Relaxed structures from a DFT study of interstitial W inside the layer in free-standing monolayer WSi2N4

They can include metastable forms and reference structures, such as a clean host or a free molecule. Learned potentials proposed many of the starting structures, and made any amorphous part.

A slab (N144Si72W37, charge +2), relaxed in r2SCAN+rVV10:
253
Lattice="17.354 0 0 -8.677 15.029 0 0 0 23" pbc="T T F"
N 0 3.417 7.916
N -5.719 13.321 7.916
N 5.717 13.321 7.915
N 1.45 0.837 7.979
N 4.339 0.831 8.033
N 7.231 0.835 8.031
N 10.122 0.835 8.031
N 13.014 0.831 8.033
N 15.903 0.838 7.977
N 2.889 3.342 8.033
N 5.783 3.339 8.03
N 8.676 3.34 8.028
N 11.57 3.339 8.03
N 14.464 3.342 8.033
N 4.338 5.845 8.031
N 7.231 5.844 8.028
N 10.122 5.844 8.028
N 13.015 5.845 8.031
N -1.451 5.867 8.022
N 1.45 5.867 8.022
N 5.784 8.349 8.031
N 11.569 8.349 8.031
N -2.891 8.35 8.026
N -0.001 8.357 8.021
N 2.89 8.35 8.026
N 8.676 8.351 8.03
N -4.322 10.84 8.022
N 4.321 10.84 8.022
N -1.441 10.851 8.021
N 1.439 10.851 8.021
N 7.227 10.855 8.033
N 10.126 10.855 8.033
N -2.872 13.351 8.022
N -0.001 13.357 8.026
N 2.871 13.351 8.022
N 8.677 13.354 7.977
Si -0.001 1.754 8.336
Si -7.159 14.152 8.336
Si 7.157 14.152 8.336
Si 2.905 1.678 8.516
Si 5.79 1.672 8.513
Si 8.676 1.673 8.511
Si 11.563 1.672 8.513
Si 14.448 1.677 8.516
Si -1.453 4.207 8.493
Si 1.452 4.207 8.493
Si 4.343 4.179 8.513
Si 7.232 4.176 8.51
Si 10.121 4.176 8.51
Si 13.01 4.179 8.513
Si -2.898 6.688 8.511
Si 0 6.696 8.505
Si 2.897 6.688 8.511
Si 5.787 6.678 8.511
Si 8.677 6.678 8.51
Si 11.566 6.678 8.511
Si -4.334 9.176 8.511
Si -1.445 9.185 8.507
Si 1.444 9.185 8.507
Si 4.333 9.176 8.511
Si 7.229 9.178 8.513
Si 10.124 9.178 8.513
Si -5.761 11.668 8.493
Si -2.879 11.681 8.505
Si -0.001 11.687 8.507
Si 2.878 11.681 8.505
Si 5.76 11.668 8.493
Si 8.676 11.674 8.516
Si -4.308 14.184 8.493
Si -1.437 14.194 8.511
Si 1.436 14.194 8.511
Si 4.307 14.183 8.493
N -0.001 1.93 10.11
N -7.007 14.064 10.111
N 7.005 14.064 10.108
N 8.677 1.673 10.25
N -1.45 4.212 10.242
N 1.448 4.212 10.242
N 7.23 4.174 10.249
N 10.123 4.174 10.249
N -0.001 6.697 10.245
N 5.787 6.678 10.25
N 8.677 6.68 10.249
N -1.445 9.185 10.246
N 1.444 9.185 10.246
N -5.754 11.668 10.242
N -2.878 11.681 10.245
N 0 11.687 10.246
N 2.877 11.681 10.245
N 5.753 11.668 10.242
N -4.305 14.178 10.242
N 4.304 14.178 10.242
N 2.876 1.661 10.256
N 5.781 1.67 10.252
N 11.572 1.67 10.252
N 14.477 1.661 10.257
N 4.336 4.172 10.252
N 13.017 4.172 10.252
N -2.896 6.686 10.25
N 2.895 6.686 10.25
N 11.566 6.678 10.25
N -4.335 9.178 10.25
N 4.334 9.178 10.25
N 7.232 9.187 10.252
N 10.121 9.187 10.252
N 8.677 11.708 10.256
N -1.439 14.194 10.25
N 1.439 14.194 10.25
W -0.001 0 10.434
W 8.677 0.002 11.5
W 4.331 2.501 11.5
W 7.23 2.506 11.5
W 10.123 2.506 11.5
W 13.022 2.501 11.5
W -1.439 2.567 11.5
W 1.438 2.566 11.501
W -2.898 5.025 11.5
W 0 5.044 11.5
W 2.897 5.025 11.5
W 5.785 5.009 11.5
W 8.677 5.01 11.5
W 11.568 5.009 11.5
W -1.447 7.523 11.5
W 1.446 7.523 11.5
W 4.34 7.513 11.5
W 7.232 7.514 11.5
W 10.121 7.514 11.5
W 13.013 7.513 11.5
W -5.775 10.007 11.5
W -2.885 10.014 11.5
W 0 10.019 11.5
W 2.884 10.015 11.5
W 5.774 10.008 11.5
W 8.676 10.027 11.5
W -7.174 12.499 11.501
W -4.309 12.507 11.5
W -1.439 12.52 11.5
W 1.438 12.52 11.5
W 4.308 12.507 11.5
W 7.173 12.5 11.5
W -5.735 14.992 11.501
W -2.877 15.026 11.5
W 2.876 15.026 11.5
W 5.735 14.991 11.5
W 0 -0.001 12.567
N 2.877 1.661 12.744
N 5.781 1.67 12.748
N 8.677 1.673 12.75
N 11.572 1.67 12.748
N 14.477 1.661 12.744
N 4.336 4.172 12.748
N 13.017 4.172 12.748
N -2.896 6.686 12.749
N 2.895 6.686 12.749
N 5.787 6.678 12.75
N 11.566 6.678 12.75
N -4.335 9.178 12.75
N 4.334 9.178 12.749
N 7.232 9.187 12.748
N 10.121 9.187 12.748
N 8.676 11.707 12.744
N -1.439 14.194 12.75
N 1.439 14.194 12.749
N -1.449 4.213 12.758
N 1.448 4.212 12.758
N 7.23 4.174 12.75
N 10.123 4.174 12.75
N 0 6.696 12.755
N 8.676 6.68 12.75
N -1.445 9.185 12.753
N 1.444 9.185 12.753
N -5.754 11.668 12.758
N -2.878 11.681 12.755
N 0 11.687 12.753
N 2.877 11.681 12.755
N 5.753 11.668 12.758
N -4.305 14.178 12.758
N 4.304 14.178 12.758
N -0.002 1.929 12.89
N -7.007 14.063 12.89
N 7.005 14.065 12.891
Si 2.905 1.678 14.485
Si 5.79 1.672 14.487
Si 8.676 1.673 14.489
Si 11.563 1.672 14.487
Si 14.447 1.678 14.485
Si -1.453 4.207 14.507
Si 1.452 4.207 14.507
Si 4.343 4.179 14.487
Si 7.232 4.175 14.49
Si 10.121 4.175 14.49
Si 13.01 4.179 14.487
Si -2.898 6.688 14.488
Si 0 6.696 14.495
Si 2.897 6.688 14.488
Si 5.787 6.678 14.489
Si 8.676 6.678 14.49
Si 11.566 6.678 14.489
Si -4.334 9.176 14.488
Si -1.445 9.185 14.493
Si 1.444 9.185 14.493
Si 4.333 9.176 14.488
Si 7.229 9.178 14.487
Si 10.124 9.178 14.487
Si -5.761 11.667 14.507
Si -2.879 11.681 14.495
Si 0 11.687 14.493
Si 2.878 11.681 14.495
Si 5.76 11.668 14.507
Si 8.676 11.673 14.484
Si -4.308 14.184 14.507
Si -1.437 14.194 14.489
Si 1.436 14.194 14.488
Si 4.307 14.184 14.507
Si -0.001 1.753 14.665
Si -7.159 14.152 14.665
Si 7.157 14.152 14.665
N 1.45 0.838 15.022
N 4.339 0.831 14.968
N 7.231 0.835 14.969
N 10.122 0.835 14.969
N 13.014 0.831 14.967
N 15.902 0.838 15.024
N 2.889 3.342 14.967
N 5.783 3.339 14.97
N 8.676 3.34 14.972
N 11.57 3.339 14.97
N 14.464 3.342 14.967
N 4.338 5.845 14.969
N 7.231 5.844 14.972
N 10.122 5.844 14.972
N 13.015 5.845 14.969
N -1.451 5.867 14.978
N 1.45 5.867 14.978
N 5.784 8.349 14.969
N 11.569 8.349 14.969
N -2.891 8.35 14.973
N 0 8.356 14.979
N 2.89 8.35 14.973
N 8.676 8.35 14.97
N -4.322 10.84 14.978
N 4.321 10.84 14.977
N -1.44 10.851 14.979
N 1.439 10.851 14.979
N 7.227 10.855 14.967
N 10.126 10.855 14.967
N -2.872 13.351 14.978
N 0 13.357 14.973
N 2.871 13.351 14.977
N 8.676 13.354 15.022
N -0.001 3.417 15.084
N -5.718 13.32 15.083
N 5.717 13.32 15.085

A slab (N144Si72W37), relaxed in r2SCAN+rVV10:
253
Lattice="17.354 0 0 -8.677 15.029 0 0 0 23" pbc="T T F"
N 1.462 0.844 7.929
N 15.893 0.844 7.931
N 0 3.421 7.88
N -5.715 13.319 7.879
N 5.715 13.319 7.88
N 8.677 13.34 7.929
N 4.343 0.831 8.02
N 7.232 0.835 8.025
N 10.122 0.835 8.025
N 13.011 0.831 8.021
N 2.891 3.346 8.021
N 5.783 3.339 8.025
N 8.677 3.34 8.022
N 11.57 3.339 8.025
N 14.463 3.346 8.02
N 4.339 5.846 8.025
N 7.231 5.844 8.022
N 10.123 5.844 8.022
N 13.015 5.846 8.025
N -1.45 5.867 8.015
N 1.45 5.867 8.015
N 5.784 8.348 8.025
N 11.57 8.348 8.025
N -2.891 8.35 8.021
N 0 8.356 8.016
N 2.891 8.35 8.021
N 8.677 8.351 8.026
N -4.321 10.84 8.015
N 4.321 10.84 8.015
N -1.44 10.851 8.016
N 1.44 10.851 8.016
N 7.225 10.853 8.02
N 10.129 10.853 8.02
N -2.871 13.351 8.015
N 0 13.358 8.021
N 2.871 13.351 8.015
Si 0 1.747 8.331
Si -7.165 14.156 8.331
Si 7.164 14.155 8.331
Si 2.9 1.675 8.51
Si 5.786 1.669 8.519
Si 8.677 1.671 8.517
Si 11.567 1.669 8.519
Si 14.453 1.675 8.511
Si -1.445 4.199 8.493
Si 1.444 4.199 8.493
Si 4.338 4.177 8.519
Si 7.23 4.175 8.516
Si 10.123 4.175 8.516
Si 13.016 4.177 8.519
Si -2.895 6.686 8.517
Si 0 6.692 8.511
Si 2.894 6.686 8.517
Si 5.785 6.679 8.517
Si 8.677 6.68 8.516
Si 11.568 6.679 8.517
Si -4.334 9.179 8.517
Si -1.445 9.185 8.512
Si 1.444 9.185 8.512
Si 4.334 9.179 8.517
Si 7.229 9.183 8.519
Si 10.125 9.183 8.519
Si -5.763 11.679 8.493
Si -2.882 11.683 8.511
Si 0 11.688 8.512
Si 2.881 11.683 8.511
Si 5.763 11.679 8.493
Si 8.677 11.68 8.51
Si -4.319 14.181 8.493
Si -1.44 14.193 8.517
Si 1.439 14.193 8.517
Si 4.318 14.181 8.493
N 0 1.919 10.067
N -7.017 14.07 10.067
N 7.016 14.07 10.067
N 2.888 1.668 10.247
N 14.465 1.668 10.247
N -1.445 4.203 10.236
N 1.444 4.203 10.236
N 7.23 4.174 10.25
N 10.124 4.174 10.25
N 0 6.693 10.246
N 8.677 6.68 10.25
N -1.445 9.186 10.247
N 1.444 9.185 10.247
N -5.76 11.677 10.236
N -2.881 11.683 10.246
N 0 11.687 10.247
N 2.881 11.683 10.246
N 5.76 11.677 10.236
N 8.677 11.693 10.246
N -4.316 14.179 10.236
N 4.315 14.179 10.236
N 5.782 1.668 10.252
N 8.677 1.672 10.25
N 11.571 1.668 10.252
N 4.335 4.174 10.252
N 13.018 4.174 10.252
N -2.894 6.685 10.25
N 2.894 6.685 10.25
N 5.786 6.679 10.25
N 11.568 6.679 10.25
N -4.335 9.18 10.25
N 4.335 9.18 10.25
N 7.229 9.187 10.253
N 10.124 9.187 10.252
N -1.441 14.193 10.25
N 1.441 14.193 10.25
W -0.001 0.001 10.442
W 8.677 0.001 11.5
W -1.448 2.541 11.5
W 1.447 2.541 11.5
W 4.333 2.502 11.5
W 7.229 2.505 11.5
W 10.124 2.505 11.5
W 13.021 2.502 11.5
W -2.889 5.019 11.5
W 0 5.031 11.5
W 2.888 5.019 11.5
W 5.784 5.009 11.5
W 8.677 5.01 11.5
W 11.57 5.009 11.5
W -4.339 7.514 11.5
W -1.446 7.521 11.5
W 1.446 7.521 11.5
W 4.339 7.514 11.5
W 7.231 7.516 11.5
W 10.122 7.516 11.5
W -5.775 10.018 11.5
W -2.887 10.016 11.5
W 0 10.019 11.5
W 2.887 10.016 11.5
W 5.775 10.018 11.5
W 8.677 10.026 11.5
W -7.201 12.505 11.5
W -4.321 12.514 11.5
W -1.441 12.521 11.5
W 1.44 12.521 11.5
W 4.32 12.514 11.5
W 7.201 12.505 11.5
W -5.754 15.012 11.5
W -2.887 15.021 11.5
W 2.886 15.021 11.5
W 5.753 15.012 11.5
W 0.001 0 12.56
N 5.782 1.667 12.747
N 8.677 1.672 12.749
N 11.571 1.668 12.747
N 4.335 4.174 12.747
N 7.23 4.174 12.75
N 10.124 4.174 12.75
N 13.018 4.174 12.747
N -2.894 6.685 12.749
N 2.894 6.685 12.749
N 5.786 6.679 12.749
N 8.677 6.68 12.75
N 11.568 6.679 12.749
N -4.335 9.18 12.749
N 4.335 9.18 12.749
N 7.23 9.187 12.747
N 10.124 9.187 12.747
N -1.441 14.193 12.749
N 1.441 14.193 12.749
N 2.888 1.668 12.753
N 14.466 1.668 12.753
N -1.445 4.203 12.764
N 1.444 4.203 12.764
N 0 6.693 12.754
N -1.445 9.186 12.753
N 1.444 9.186 12.753
N -5.76 11.677 12.764
N -2.881 11.683 12.754
N 0 11.687 12.753
N 2.88 11.683 12.754
N 5.76 11.677 12.764
N 8.677 11.693 12.753
N -4.316 14.179 12.764
N 4.315 14.179 12.764
N -0.001 1.918 12.934
N -7.016 14.07 12.934
N 7.017 14.07 12.933
Si 2.9 1.675 14.49
Si 5.786 1.669 14.48
Si 8.677 1.671 14.483
Si 11.567 1.669 14.481
Si 14.453 1.675 14.49
Si -1.445 4.199 14.507
Si 1.444 4.199 14.507
Si 4.338 4.177 14.481
Si 7.23 4.175 14.484
Si 10.123 4.175 14.484
Si 13.015 4.177 14.481
Si -2.895 6.686 14.483
Si 0 6.692 14.489
Si 2.894 6.686 14.483
Si 5.785 6.679 14.483
Si 8.677 6.68 14.484
Si 11.568 6.679 14.483
Si -4.334 9.179 14.483
Si -1.445 9.185 14.487
Si 1.444 9.185 14.487
Si 4.334 9.179 14.483
Si 7.229 9.183 14.481
Si 10.125 9.183 14.48
Si -5.763 11.678 14.507
Si -2.882 11.683 14.488
Si 0 11.688 14.487
Si 2.881 11.683 14.488
Si 5.763 11.678 14.507
Si 8.677 11.68 14.49
Si -4.318 14.181 14.507
Si -1.44 14.193 14.483
Si 1.439 14.193 14.483
Si 4.318 14.181 14.507
Si 0 1.747 14.669
Si -7.164 14.155 14.67
Si 7.164 14.156 14.669
N 4.343 0.831 14.979
N 7.232 0.835 14.975
N 10.122 0.835 14.975
N 13.011 0.831 14.979
N 2.89 3.346 14.979
N 5.783 3.339 14.974
N 8.677 3.34 14.977
N 11.57 3.339 14.974
N 14.463 3.346 14.98
N 4.339 5.846 14.975
N 7.231 5.844 14.977
N 10.123 5.844 14.977
N 13.015 5.846 14.975
N -1.45 5.867 14.985
N 1.45 5.867 14.985
N 5.784 8.348 14.975
N 11.57 8.348 14.975
N -2.891 8.35 14.979
N 0 8.356 14.984
N 2.891 8.35 14.979
N 8.677 8.351 14.974
N -4.321 10.84 14.985
N 4.32 10.84 14.985
N -1.441 10.851 14.984
N 1.44 10.851 14.984
N 7.225 10.853 14.979
N 10.129 10.853 14.979
N -2.871 13.351 14.985
N 0 13.358 14.979
N 2.871 13.351 14.985
N 1.461 0.844 15.069
N 15.892 0.844 15.071
N 0 3.421 15.121
N -5.715 13.318 15.12
N 5.714 13.319 15.121
N 8.677 13.342 15.07

A slab (N144Si72W37, charge +1, net moment 1 μB), relaxed in r2SCAN+rVV10:
253
Lattice="17.354 0 0 -8.677 15.029 0 0 0 23" pbc="T T F"
N 0 3.418 7.898
N -5.717 13.32 7.898
N 5.716 13.32 7.898
N 1.456 0.841 7.954
N 4.341 0.831 8.026
N 7.232 0.835 8.028
N 10.122 0.835 8.028
N 13.013 0.831 8.026
N 15.898 0.841 7.954
N 2.89 3.344 8.026
N 5.783 3.339 8.027
N 8.677 3.34 8.025
N 11.57 3.339 8.027
N 14.463 3.344 8.026
N 4.339 5.846 8.028
N 7.231 5.844 8.025
N 10.122 5.844 8.025
N 13.015 5.846 8.028
N -1.45 5.867 8.019
N 1.45 5.867 8.019
N 5.784 8.349 8.028
N 11.57 8.349 8.028
N -2.891 8.35 8.024
N 0 8.356 8.018
N 2.89 8.35 8.024
N 8.677 8.351 8.028
N -4.322 10.84 8.019
N 4.321 10.84 8.019
N -1.441 10.851 8.018
N 1.44 10.851 8.018
N 7.226 10.854 8.026
N 10.128 10.854 8.026
N 8.677 13.347 7.953
N -2.872 13.351 8.019
N 0 13.357 8.024
N 2.871 13.351 8.019
Si -0.001 1.75 8.334
Si -7.162 14.154 8.335
Si 7.161 14.154 8.334
Si 2.903 1.676 8.513
Si 5.788 1.67 8.516
Si 8.677 1.672 8.514
Si 11.565 1.67 8.516
Si 14.45 1.676 8.513
Si -1.449 4.203 8.493
Si 1.448 4.203 8.493
Si 4.34 4.178 8.516
Si 7.231 4.175 8.513
Si 10.122 4.175 8.513
Si 13.013 4.178 8.516
Si -2.896 6.687 8.514
Si 0 6.694 8.508
Si 2.896 6.687 8.514
Si 5.786 6.678 8.514
Si 8.677 6.679 8.513
Si 11.567 6.678 8.514
Si -4.334 9.178 8.514
Si -1.445 9.185 8.51
Si 1.444 9.185 8.51
Si 4.333 9.177 8.514
Si 7.229 9.181 8.516
Si 10.125 9.181 8.516
Si -5.762 11.673 8.493
Si -2.88 11.682 8.508
Si 0 11.687 8.51
Si 2.88 11.682 8.508
Si 5.761 11.673 8.493
Si 8.677 11.676 8.513
Si -4.313 14.182 8.493
Si -1.438 14.193 8.514
Si 1.437 14.193 8.514
Si 4.313 14.182 8.493
N -0.001 1.925 10.089
N -7.011 14.067 10.09
N 7.011 14.067 10.089
N -1.447 4.208 10.238
N 1.447 4.207 10.239
N 7.23 4.174 10.25
N 10.123 4.174 10.25
N 0 6.695 10.245
N 8.677 6.68 10.25
N -1.445 9.185 10.247
N 1.444 9.185 10.247
N -5.757 11.672 10.239
N -2.88 11.682 10.246
N 0 11.687 10.247
N 2.879 11.682 10.245
N 5.756 11.672 10.239
N -4.31 14.178 10.239
N 4.31 14.178 10.239
N 2.883 1.665 10.251
N 5.782 1.669 10.252
N 8.677 1.672 10.25
N 11.571 1.669 10.252
N 14.47 1.665 10.251
N 4.336 4.173 10.252
N 13.017 4.173 10.252
N -2.895 6.685 10.25
N 2.895 6.685 10.25
N 5.786 6.678 10.25
N 11.567 6.678 10.25
N -4.335 9.179 10.25
N 4.334 9.179 10.25
N 7.231 9.187 10.252
N 10.123 9.187 10.252
N 8.677 11.7 10.251
N -1.44 14.193 10.25
N 1.44 14.193 10.25
W 0 0.001 10.439
W 8.677 0.002 11.5
W 4.333 2.502 11.5
W 7.23 2.506 11.5
W 10.123 2.506 11.5
W 13.021 2.502 11.5
W -1.444 2.554 11.5
W 1.443 2.554 11.5
W -2.893 5.022 11.5
W 0 5.038 11.5
W 2.892 5.022 11.5
W 5.785 5.009 11.5
W 8.677 5.01 11.5
W 11.569 5.009 11.5
W -1.447 7.522 11.5
W 1.446 7.522 11.5
W 4.34 7.514 11.5
W 7.231 7.515 11.5
W 10.122 7.515 11.5
W 13.014 7.514 11.5
W -5.775 10.013 11.5
W -2.886 10.015 11.5
W 0 10.019 11.5
W 2.886 10.015 11.5
W 5.774 10.013 11.5
W 8.677 10.026 11.5
W -7.187 12.501 11.5
W -4.315 12.51 11.5
W -1.44 12.521 11.5
W 1.439 12.521 11.5
W 4.314 12.51 11.5
W 7.187 12.502 11.5
W -5.744 15.002 11.5
W -2.882 15.023 11.5
W 2.881 15.023 11.5
W 5.743 15.002 11.5
W 0.001 0 12.562
N 2.883 1.665 12.749
N 5.782 1.669 12.748
N 8.677 1.672 12.75
N 11.571 1.669 12.748
N 14.47 1.665 12.749
N 4.336 4.173 12.748
N 13.017 4.173 12.748
N -2.895 6.685 12.75
N 2.894 6.685 12.75
N 5.786 6.678 12.75
N 11.567 6.678 12.75
N -4.335 9.179 12.75
N 4.334 9.179 12.75
N 7.231 9.187 12.748
N 10.123 9.187 12.748
N 8.677 11.699 12.749
N -1.44 14.193 12.75
N 1.44 14.193 12.75
N -1.447 4.208 12.761
N 1.446 4.207 12.761
N 7.23 4.174 12.75
N 10.123 4.174 12.75
N 0 6.695 12.754
N 8.677 6.68 12.75
N -1.445 9.185 12.753
N 1.444 9.185 12.753
N -5.757 11.672 12.762
N -2.88 11.682 12.755
N 0 11.687 12.753
N 2.879 11.682 12.755
N 5.757 11.672 12.761
N -4.31 14.178 12.762
N 4.31 14.178 12.761
N -0.001 1.924 12.911
N -7.011 14.066 12.911
N 7.011 14.067 12.911
Si 2.903 1.676 14.487
Si 5.788 1.67 14.484
Si 8.677 1.672 14.486
Si 11.565 1.67 14.484
Si 14.45 1.676 14.487
Si -1.449 4.203 14.507
Si 1.448 4.203 14.507
Si 4.34 4.178 14.484
Si 7.231 4.175 14.487
Si 10.122 4.175 14.487
Si 13.013 4.178 14.484
Si -2.896 6.687 14.486
Si 0 6.694 14.492
Si 2.895 6.687 14.486
Si 5.786 6.678 14.486
Si 8.677 6.679 14.487
Si 11.567 6.678 14.486
Si -4.334 9.177 14.486
Si -1.445 9.185 14.49
Si 1.444 9.185 14.49
Si 4.333 9.177 14.486
Si 7.229 9.181 14.484
Si 10.124 9.181 14.484
Si -5.762 11.673 14.507
Si -2.88 11.682 14.492
Si 0 11.687 14.49
Si 2.88 11.682 14.492
Si 5.761 11.673 14.507
Si 8.677 11.676 14.487
Si -4.313 14.182 14.507
Si -1.438 14.193 14.486
Si 1.437 14.193 14.486
Si 4.313 14.182 14.507
Si -0.001 1.75 14.666
Si -7.161 14.154 14.667
Si 7.161 14.154 14.666
N 1.456 0.841 15.045
N 4.341 0.831 14.974
N 7.231 0.835 14.972
N 10.122 0.835 14.972
N 13.012 0.831 14.974
N 15.897 0.841 15.046
N 2.89 3.344 14.974
N 5.783 3.339 14.972
N 8.677 3.34 14.975
N 11.57 3.339 14.972
N 14.463 3.344 14.973
N 4.339 5.846 14.972
N 7.231 5.844 14.975
N 10.122 5.844 14.975
N 13.015 5.846 14.972
N -1.45 5.867 14.981
N 1.45 5.867 14.981
N 5.784 8.349 14.972
N 11.57 8.349 14.972
N -2.891 8.35 14.976
N 0 8.356 14.982
N 2.89 8.35 14.976
N 8.677 8.351 14.972
N -4.321 10.84 14.982
N 4.321 10.84 14.981
N -1.44 10.851 14.982
N 1.44 10.851 14.982
N 7.226 10.854 14.974
N 10.128 10.854 14.974
N 8.677 13.348 15.046
N -2.872 13.351 14.981
N 0 13.357 14.976
N 2.871 13.351 14.981
N -0.001 3.419 15.102
N -5.717 13.32 15.102
N 5.716 13.32 15.102

A slab (N144Si72W37, charge +2), relaxed in HSE06:
253
Lattice="17.3367 0 0 -8.6683 15.014 0 0 0 23" pbc="T T F"
N 0 3.414 7.924
N -5.712 13.307 7.924
N 5.711 13.307 7.924
N 1.448 0.836 7.991
N 4.334 0.83 8.042
N 7.224 0.834 8.04
N 10.112 0.834 8.04
N 13.002 0.83 8.042
N 15.889 0.836 7.99
N 2.886 3.339 8.042
N 5.778 3.336 8.038
N 8.668 3.337 8.036
N 11.559 3.336 8.038
N 14.451 3.339 8.043
N 4.334 5.839 8.039
N 7.224 5.839 8.036
N 10.113 5.839 8.036
N 13.002 5.839 8.04
N -1.449 5.861 8.031
N 1.449 5.861 8.031
N -2.888 8.342 8.035
N 0 8.348 8.029
N 2.888 8.342 8.035
N 5.779 8.341 8.04
N 8.668 8.343 8.038
N 11.558 8.341 8.04
N -4.317 10.829 8.031
N -1.439 10.84 8.029
N 1.439 10.84 8.029
N 4.317 10.829 8.031
N 7.22 10.845 8.042
N 10.117 10.845 8.042
N -2.869 13.338 8.031
N 0 13.344 8.035
N 2.868 13.338 8.031
N 8.668 13.342 7.99
Si 0 1.754 8.345
Si -7.149 14.137 8.345
Si 7.149 14.137 8.344
Si 2.903 1.676 8.526
Si 5.785 1.67 8.522
Si 8.668 1.671 8.52
Si 11.552 1.67 8.522
Si 14.434 1.676 8.526
Si -1.451 4.203 8.502
Si 1.451 4.203 8.502
Si 4.339 4.175 8.522
Si 7.225 4.171 8.519
Si 10.112 4.171 8.519
Si 12.998 4.175 8.522
Si -2.894 6.682 8.52
Si 0 6.689 8.514
Si 2.894 6.682 8.52
Si 5.782 6.671 8.52
Si 8.668 6.671 8.519
Si 11.555 6.671 8.52
Si -4.329 9.167 8.52
Si -1.443 9.176 8.516
Si 1.443 9.176 8.516
Si 4.329 9.167 8.52
Si 7.222 9.169 8.522
Si 10.114 9.169 8.522
Si -5.754 11.656 8.502
Si -2.875 11.67 8.514
Si 0 11.676 8.516
Si 2.875 11.669 8.514
Si 5.754 11.656 8.502
Si 8.668 11.662 8.526
Si -4.303 14.169 8.502
Si -1.435 14.18 8.52
Si 1.435 14.18 8.52
Si 4.303 14.169 8.502
N -0.001 1.929 10.119
N -6.998 14.049 10.12
N 6.997 14.05 10.119
N 2.874 1.659 10.266
N 5.776 1.668 10.26
N 8.668 1.671 10.258
N 11.561 1.668 10.26
N 14.463 1.659 10.266
N -1.447 4.209 10.251
N 1.447 4.208 10.251
N 4.332 4.168 10.26
N 7.223 4.17 10.258
N 10.114 4.17 10.258
N 13.004 4.168 10.26
N -2.893 6.679 10.259
N 0 6.69 10.253
N 2.893 6.679 10.259
N 5.781 6.672 10.258
N 8.668 6.674 10.258
N 11.555 6.672 10.258
N -4.33 9.169 10.259
N -1.443 9.176 10.255
N 1.443 9.176 10.255
N 4.33 9.169 10.259
N 7.225 9.178 10.26
N 10.112 9.178 10.26
N -5.747 11.656 10.251
N -2.874 11.669 10.253
N 0 11.676 10.255
N 2.874 11.669 10.253
N 5.747 11.657 10.251
N 8.668 11.695 10.266
N -4.3 14.163 10.251
N -1.437 14.179 10.259
N 1.437 14.18 10.259
N 4.3 14.163 10.251
W 0 0 10.438
W 8.668 0.002 11.5
W 4.328 2.499 11.5
W 7.223 2.504 11.5
W 10.113 2.504 11.5
W 13.009 2.499 11.5
W -1.437 2.565 11.5
W 1.437 2.565 11.5
W -2.894 5.02 11.5
W 0 5.04 11.5
W 2.894 5.02 11.5
W 5.78 5.004 11.5
W 8.668 5.005 11.5
W 11.557 5.004 11.5
W -1.445 7.516 11.5
W 1.445 7.516 11.5
W 4.336 7.506 11.5
W 7.225 7.507 11.5
W 10.112 7.507 11.5
W 13.001 7.506 11.5
W -5.768 9.998 11.5
W -2.882 10.005 11.5
W 0 10.009 11.5
W 2.882 10.005 11.5
W 5.768 9.998 11.5
W 8.668 10.017 11.5
W -7.165 12.487 11.5
W -4.303 12.494 11.5
W -1.437 12.507 11.5
W 1.437 12.507 11.5
W 4.303 12.494 11.5
W 7.166 12.487 11.5
W -5.728 14.976 11.5
W -2.874 15.01 11.5
W 2.874 15.01 11.5
W 5.729 14.976 11.5
W 0 0 12.562
N 2.874 1.659 12.734
N 5.776 1.668 12.739
N 8.668 1.671 12.741
N 11.561 1.668 12.739
N 14.463 1.659 12.734
N -1.447 4.209 12.749
N 1.447 4.208 12.749
N 4.332 4.168 12.739
N 7.223 4.17 12.742
N 10.114 4.17 12.742
N 13.004 4.168 12.739
N -2.893 6.68 12.741
N 0 6.69 12.747
N 2.893 6.679 12.741
N 5.781 6.672 12.741
N 8.668 6.674 12.742
N 11.555 6.672 12.741
N -4.33 9.169 12.741
N -1.443 9.176 12.745
N 1.443 9.176 12.745
N 4.33 9.169 12.741
N 7.225 9.178 12.739
N 10.112 9.178 12.739
N -5.747 11.656 12.749
N -2.874 11.669 12.747
N 0 11.675 12.745
N 2.874 11.669 12.747
N 5.747 11.657 12.749
N 8.668 11.695 12.734
N -4.3 14.163 12.749
N -1.437 14.179 12.741
N 1.437 14.179 12.741
N 4.3 14.163 12.749
N -0.001 1.929 12.881
N -6.998 14.049 12.88
N 6.998 14.05 12.881
Si 2.903 1.676 14.474
Si 5.785 1.67 14.478
Si 8.668 1.671 14.48
Si 11.552 1.67 14.478
Si 14.434 1.676 14.474
Si -1.451 4.203 14.498
Si 1.451 4.203 14.498
Si 4.339 4.175 14.478
Si 7.225 4.171 14.481
Si 10.111 4.172 14.481
Si 12.998 4.175 14.478
Si -2.894 6.682 14.48
Si 0 6.689 14.486
Si 2.894 6.682 14.48
Si 5.781 6.671 14.48
Si 8.668 6.671 14.481
Si 11.555 6.671 14.48
Si -4.329 9.167 14.48
Si -1.443 9.176 14.484
Si 1.443 9.176 14.484
Si 4.329 9.167 14.479
Si 7.222 9.169 14.478
Si 10.114 9.169 14.478
Si -5.754 11.656 14.498
Si -2.875 11.669 14.486
Si 0 11.676 14.484
Si 2.875 11.669 14.486
Si 5.754 11.656 14.498
Si 8.668 11.662 14.474
Si -4.303 14.169 14.498
Si -1.435 14.18 14.48
Si 1.435 14.18 14.48
Si 4.303 14.169 14.498
Si 0 1.754 14.655
Si -7.149 14.137 14.655
Si 7.149 14.137 14.656
N 1.448 0.836 15.009
N 4.334 0.83 14.958
N 7.224 0.834 14.96
N 10.112 0.834 14.96
N 13.002 0.83 14.958
N 15.888 0.836 15.01
N 2.886 3.339 14.958
N 5.778 3.336 14.961
N 8.668 3.337 14.964
N 11.559 3.336 14.961
N 14.45 3.339 14.958
N 4.334 5.839 14.96
N 7.224 5.839 14.964
N 10.113 5.839 14.964
N 13.002 5.839 14.96
N -1.449 5.861 14.969
N 1.449 5.861 14.969
N -2.888 8.342 14.965
N 0 8.348 14.971
N 2.888 8.342 14.965
N 5.779 8.341 14.96
N 8.668 8.343 14.961
N 11.558 8.341 14.96
N -4.317 10.829 14.969
N -1.439 10.84 14.97
N 1.439 10.84 14.97
N 4.317 10.829 14.969
N 7.22 10.845 14.957
N 10.117 10.845 14.957
N -2.869 13.338 14.969
N 0 13.344 14.965
N 2.868 13.338 14.969
N 8.668 13.342 15.009
N 0 3.414 15.076
N -5.711 13.307 15.076
N 5.711 13.307 15.076
